{"formula": "SnCa3Se4", "case": "(110)-oriented film, slab thickness ca. 12 Å, Miller indices {100} in the underlying cubic lattice, Mg substitution at the outermost Ca positions", "xc": "HISS", "calculated electronic band gap [eV]": 1.73}
{"formula": "RbCsHOCl", "sg": "No. 8", "case": "neutral H vacancy, 30-atom simulation cell, with respect to the elemental phases", "xc": "r2SCAN", "formation energy E_f [eV]": 2.73}
{"formula": "CoNi2Sn4", "sg": "R-3m", "case": "Fe substituting for Ni, 1 in 8", "xc": "SOGGA", "remark": "doubtful", "total magnetization of the cell [μ_B]": 1.656}
{"formula": "Ca2MnO4 (dicalcium manganate)", "sg": "No. 55", "case": "(010) slab, 4.6 Å thick", "xc": "r2SCAN+rVV10", "remark": "doubtful: it includes the strain energy of another functional's geometry", "γ_surf [J/m^2]": 1.99}